| compound | symmetry | functional | density of states within about 0.4 eV of the Fermi level [states/eV per atom] |
|---|---|---|---|
| Ta₂TiMoS₈ | Pmm2 | optB88-vdW | 0.611 |
| HfTa₃WC₅ | Cm | rev-vdW-DF2 | 0.326 |